Computed values

Within r2SCAN meta-GGA, a monoclinic Ba2CaGe2N2(101) slab [P21/m, monoclinic] is found to have a surface energy of 0.69 J/m².

The (10-12) face of hexagonal cadmium hydroxide bromide (Cd(OH)Br) [P63mc, hexagonal] was studied in r²SCAN+rVV10 (remark: perhaps lowered by a distortion), where its surface energy equals 0.50 J/m².

The (102) surface of Mn3Fe13 [Amm2] was studied in r2SCAN meta-GGA, where its surface energy equals 2.35 J/m².

a rhombohedral MnCo3Si4(11-23) slab [R3, rhombohedral] was studied in r2SCAN meta-GGA, where its surface energy equals 1.94 J/m².

a hexagonal CaGaSn(10-16) slab [P63/mmc, hexagonal] was studied in r²SCAN+rVV10, where its surface energy equals 0.90 J/m².

Within r2SCAN meta-GGA, an orthorhombic ScPtGe(201) slab [Pnma, orthorhombic] is found to have a surface energy of 1.47 J/m².

a rhombohedral La2ZnMnO6(10-14) slab [R-3, rhombohedral] was studied in r2SCAN meta-GGA, where its surface energy equals 1.19 J/m².

The (130) surface of Hf3AlN [Cmcm] was studied in r²SCAN+rVV10, where its surface energy equals 2.19 J/m².